First-principles data

One Ar atom in glassy LaAlO3 (at one cell's bottleneck, in a ring of 4 Al, 2 La and 6 O atoms, centred 1.13 Å from the nearest atom of the undisturbed glass, closest contact Ar to O 2.59 Å) was studied in r²SCAN on r²SCAN+rVV10 geometries (remark: not checked against measurements; a learned potential made the glass; bonds of the glass change; counted from a lower form of the glass; a structure isn't fully relaxed), where its diffusion energy barrier ΔE_diff (top of the easiest pathway through the glass, with the lowest-energy site as zero) equals 3.09 eV.